Calculated properties

According to GGA-PBEsol, pyrochlore Gd2Mo2O7 (-0.5% uniaxial strain along [001]) has a crystal density of 7.551 g/cm^3, a mean distance to the closest neighbouring atom of 2.075 Å, a smallest first-neighbour distance of molybdenum of 2.018 Å, a distance from Mo to its farthest first-shell neighbor of 2.019 Å and an average strain perpendicular to the loading direction of 0.172 %.
According to GGA-PBEsol, a two-dimensional (2D) nanosheet of Sn3SO6 has a me* of 0.54 mₑ.
According to r²SCAN, a two-dimensional (2D) nanosheet of SnBiSbSe4 (remark: doubtful) has an E_vac − E_CBM of 4.9 eV.
According to PET-OMat-S (machine-learned potential), Nb3WO8 (Immm) has a lowest q = 0 optical phonon frequency ν_opt (minus sign if imaginary) of 55.33 cm-1.
At the rev-vdW-DF2 level, Lu2AuAlSe5 (P3m1) (at 1 GPa) shows a DOS near EF (about ±0.2 eV) of 0.160 states/eV per atom.
At the HSE level, GdGa2AlO6 (R3) (+1.5% uniaxial strain along [0001]) shows a total magnetic moment per atom of 0.7 μ_B/atom.
According to GGA-PBEsol, AlGaHfMoO8 (Cm) (+2.4% biaxial strain in the (010) plane) has a volume per atom of 13 Å^3/atom.
At the GGA-PBE level, a two-dimensional (2D) nanosheet of stannic selenide (-1.2% uniaxial strain in its plane, at right angles to a shortest lattice vector) shows a mean distance to the closest neighbouring atom of 2.729 Å, a vertical distance between the top and bottom atoms of 3.204 Å, a smallest first-neighbour distance of selenium of 2.729 Å, a distance from Se to its farthest first-shell neighbor of 2.746 Å and a resulting in-plane strain in the transverse direction of 0.309 %.
At the r²SCAN level, Cs4HgP2 (R-3m) shows a me* of 0.33 mₑ.
At the HSE06@PBE level, Cd3HgZn2Te6 (P3m1) (at 6 GPa) shows a calculated E_gap of 1.4 eV.
According to rVV10, boron monophosphide (P6_3/mmc) has a formation enthalpy of -0.1 eV per atom. As measured, BP (cubic, F-43m) has a formation enthalpy of -27.6 kcal/mol (298 K).
At the rigid-ion Morse (force field) level, MgZn5O6 (Cm) (-2.25% biaxial strain in the (001) plane) shows a volume per atom of 11 Å^3/atom.
According to MACE-MPA-0 (machine-learned potential), LiAg2Sn (P4_2/mmc) has a bulk modulus B of 53 GPa.
At the GGA-PBEsol level, VAsBr (Cmmm) (at 1 GPa) shows a lattice constant a of 8.551 Å, a unit-cell parameter b of 8.898 Å, a lattice constant c of 3.220 Å, a crystal density of 5.579 g/cm^3, a mean distance to the closest neighbouring atom of 2.433 Å and a smallest first-neighbour distance of bromine of 2.460 Å.
At the GFN1-xTB (tight binding) level, PbSi3C2Ge2 (Cm) (-0.5% biaxial strain in the (001) plane) shows a DOS near EF (about ±0.2 eV) of 0.188 states/eV per atom.
According to PBE+U, Rb4EuMg3F12 (R-3m) has a total magnetic moment per atom of 0.3 μ_B/atom.
According to LDA, hafnium(IV) silicate (I-4m2) (-0.75% biaxial strain in the (001) plane) has a lowest q = 0 optical phonon frequency ν_opt (minus sign if imaginary) of 188.6 cm-1, an average high-frequency dielectric constant of 3.894, a directionally averaged long-wavelength refractive index of 1.973 and a birefringence (ne − no) of 0.043. Experiment gives unstrained HfSiO4 (phase not stated) an electronic permittivity of 3.8.
According to MACE-MPA-0+D3(BJ) (machine-learned potential), niobyl phosphate (P4/nmm) (started as P4/nmm) has a formation enthalpy of -2.6 eV per atom.
At the LDA level, TaReS2Se2 (P-6m2) shows a DOS near EF (about ±0.2 eV) of 0.741 states/eV per atom.
According to optB86b-vdW, Mo2Co3Ni3 (Pmmm) has a density of states at the Fermi energy of 1.212 states/eV per atom.
According to LAK, tin(IV) oxide (P6_422) has a calculated E_gap of 2.6 eV. Measurements on SnO2 (rutile, P42/mnm) find a band gap of 3.5 eV.
At the Stillinger-Weber (force field) level, CdHgSeTe (R3m) (+1% biaxial strain in the (0001) plane) (remark: without LO-TO splitting) shows a highest phonon wavenumber at q = 0 (without LO–TO splitting) of 238 cm-1.
According to GGA-PBE, Pt4SiGe3 (Pm) has a crystal density of 11.59 g/cm^3, a mean distance to the closest neighbouring atom of 2.450 Å, a lattice constant a of 5.525 Å, a unit-cell parameter b of 3.777 Å, a lattice constant c of 7.133 Å and a β (conventional cell) of 99.01 °.
According to GGA-PBEsol, ordered InTe0.6S0.4 (I4/mmm) (-4.5% uniaxial strain along [100], other dimensions held) has a mean distance to the closest neighbouring atom of 2.817 Å and a smallest first-neighbour distance of indium of 2.645 Å.
According to GGA-PBEsol, TaMoC2 (P4/mmm) has a volume per atom of 11 Å^3/atom.
At the MACE-MPA-0 (machine-learned potential) level, YLiOSe (P3m1) shows a second-order elastic constant C11 of 100.7 GPa, a second-order elastic constant C12 of 68.72 GPa, a second-order elastic constant C13 of 34.37 GPa, a second-order elastic constant C33 of 204.3 GPa and a second-order elastic constant C44 of -8.99 GPa.
According to PET-OMAD-S (machine-learned potential), Al4PN3 (P-43m) has a bulk modulus B of 158 GPa.
At the MACE-MPA-0+D3(BJ) (machine-learned potential) level, CdSc2SnO6 (P-3m1) (remark: without LO-TO splitting) shows a highest phonon wavenumber at q = 0 (without LO–TO splitting) of 656 cm-1.
According to GGA-PBEsol, NbV3O8 (C222) has a DOS near EF (about ±0.4 eV) of 0.593 states/eV per atom and a near-EF spin polarization of 94.12 %.
At the GGA-PBE level, L12 Ni3Fe (-4.5% biaxial strain in the (001) plane) shows a density of states at the Fermi energy of 0.797 states/eV per atom, a mean Fermi speed of 3.082 10⁵ m/s, a near-EF spin polarization of -61.06 %, a maximum site-projected spin moment of 2.849 μB, a ΔE vs. the undeformed cell of 45.72 meV atom⁻¹ and an average in-plane stress (σxx + σyy)/2 (tensile > 0) of -15.93 GPa. In the lab, unstrained Ni3Fe (Pm-3m) shows an ordered moment of 3 μB (for Fe, ordered alloy, approximate value, neutron scattering).
According to LDA, Ta2VMn (P2/m) (+2% biaxial strain in the (001) plane, other dimensions held) has a DOS near EF (about ±0.2 eV) of 0.950 states/eV per atom, a mean Fermi speed of 3.904 10⁵ m/s, a ΔE vs. the undeformed cell of 16.88 meV atom⁻¹ and an average in-plane stress (σxx + σyy)/2 (tensile > 0) of 9.244 GPa.
At the GGA-PBEsol level, Ta3Al3C5 (P6_3/mmc) (on the lattice of Zr3Al3C5) shows a DOS near EF (about ±0.4 eV) of 0.292 states/eV per atom.